DFT results

orthorhombic LiAuS in Fddd, Va_S^{0} center, 24-atom supercell, referenced to the pure elements / SevenNet-l3i5 (machine-learned potential) / formation energy: 2.1 eV
tetragonal SrAu2O4 in I41/a, Va_Sr^{0} center, 28-atom supercell, referenced to the pure elements / SevenNet-0 (machine-learned potential) / formation energy: 8.2 eV
MgCu2-type SrAl2 in Fd-3m, Va_Sr^{0} center, 48-atom cell, Sr-rich growth conditions / MACE-MPA-0 (machine-learned potential) / formation energy: 1.8 eV
rhombohedral CdZnSe2 in R3m, Cd_i^{0} center, 28-atom supercell, referenced to the pure elements / PET-OMat-S (machine-learned potential) / formation energy: 2.0 eV
orthorhombic PtNiSi2 in Pmn21, Va_Pt^{0} center, 32-atom supercell, referenced to the pure elements / r²SCAN (remark: doubtful: it includes the strain energy of another functional's geometry) / formation energy: 2.4 eV
MoSeTe in Cm, neutral Mo vacancy (next to 1 Se and 5 Te), 24-atom cell, from the pure elements / rev-vdW-DF2 / formation energy: 3.0 eV
NbSiC2 in P63mc, neutral Nb vacancy, 32-atom cell, from the pure elements / optB88-vdW (remark: doubtful: it includes the strain energy of another functional's geometry) / formation energy: 3.1 eV
cubic Laves phase TiCo2, Co_Ti^{0} center, 24-atom cell, Ti-rich growth conditions / PET-OMat-S (machine-learned potential) / formation energy: 1.7 eV
tetragonal Hf2SnSiO8 in I-4m2, Va_Sn^{0} center, 48-atom supercell, referenced to the pure elements / PET-OMat-S (machine-learned potential) / formation energy: 9.2 eV
trigonal CdZn5S6 in P3m1, Li_i^{0} center, 36-atom supercell, referenced to the pure elements / SevenNet-l3i5+D3(BJ) (machine-learned potential) / formation energy: -0.6 eV
monoclinic In4Al2As5Sb in Cm, In_Al^{0} center (next to 4 As), 36-atom supercell, referenced to the pure elements / PBEsol / formation energy: 0.4 eV
Bi13O20 in I23, neutral Bi vacancy (4-fold site), 33-atom cell, Bi-rich / PBE / formation energy: 5.2 eV